First-principles data

crystal & space group & case & theory & remark & formation energy [eV] \\
\hline
ordered Sn0.5Si0.5O2 & P2_1 & neutral O vacancy (site 3 of 4), 24-atom cell, from the pure elements & DFT-PBEsol & - & 3.4 \\
α-CdIn2Se4 & - & neutral In antisite on the Cd site, 28-atom cell, from the pure elements & DFT (r2SCAN) & - & 0.9 \\
Nb1 S3 Te1 W1 & P3m1 & neutral W antisite on the Nb site, 24-atom cell, from the pure elements & PET-OMat-S (machine-learned potential) & doubtful: it includes the strain energy of another functional's geometry & 0.7 \\
C1 Si5 & P-6m2 & neutral Si vacancy (site 4 of 5), 36-atom cell, C-rich & DFT (r2SCAN) & - & 2.4 \\
beta-Sn3N4 & - & neutral interstitial Li, 28-atom cell, N-rich & vdW-DF-C09 & doubtful: it includes the strain energy of another functional's geometry & -2.0 \\
Mo2 N4 Ta1 W1 & P-6m2 & neutral N vacancy (next to 3 Mo and 3 Ta), 32-atom cell, from the pure elements & DFT-PBEsol & - & 3.3 \\
Al1 O3 Sc1 & R3c & neutral O vacancy, 40-atom cell, from the pure elements & DFT (LDA) & doubtful: it includes the strain energy of another functional's geometry & 7.2 \\
ordered Si0.5Sn0.375Ge0.125 & P-43m & neutral Si vacancy, 32-atom cell, from the pure elements & DFT (LDA) & doubtful: it includes the strain energy of another functional's geometry & 2.2 \\
Ge3Si3N8 & Imm2 & neutral N vacancy (site 2 of 4), 28-atom cell, from the pure elements & PET-OMat-S (machine-learned potential) & - & 2.0 \\
ordered GaP0.5As0.5 & R3m & neutral P vacancy (site 2 of 2), 32-atom cell, from the pure elements & DFT-PBE & doubtful: it includes the strain energy of another functional's geometry & 2.8 \\
ordered Ge0.25Si0.75 & C2 & neutral interstitial F, 24-atom cell, Si-rich & DFT-PBEsol & - & -2.4 \\
Ge2 Sc2 Te5 & P-3m1 & neutral Te antisite on the Ge site, 36-atom cell, from the pure elements & MACE-MPA-0 (machine-learned potential) & doubtful: it includes the strain energy of another functional's geometry & 1.1 \\